DFT results

B8 magnesium telluride ((0001) biaxial strain, ε = +1.5%) was studied in HSE06, where its electron effective mass equals 0.27 m_e.
Pb2Cd4Se3Te3 [Cm] (under 1.5 GPa) was studied in r2SCAN-L, where its calculated band gap equals 1.11 eV.
SnGe3Te4 [Pmmm] (at 2 GPa) was studied in r2SCAN, where its lattice constant a equals 4.237 Å, its lattice constant b equals 6.011 Å, its lattice constant c equals 8.501 Å, its density equals 6.496 g/cm³, its mean distance to the nearest neighbour equals 2.968 Å and its shortest distance from Ge to its first shell of neighbours equals 2.929 Å.
Within PET-OMat-S (machine-learned potential), HfZr3Pb2As2 [P-3m1] (P-3m1 chemical order, 0% hetero-pairs) is found to have an energy relative to the P3m1 order of 1.527 meV/atom.
Pb5GeO8 [P-1] was studied in HSE06, where its calculated smallest direct gap equals 3.433 eV.
Within PET-OMAD-S (machine-learned potential), Si2GeSn [Pmm2] (+4.5% biaxial strain in the (001) plane) is found to have a lowest optical phonon at the zone centre (negative if imaginary) of 76.96 cm⁻¹.
Within WC, HfRu4Zn2Ge [P4/mmm] is found to have a calculated band gap of 0.00 eV.
Within PBEsol, ScRh2Ga [Cmcm] is found to have a formation energy of -0.78 eV/atom.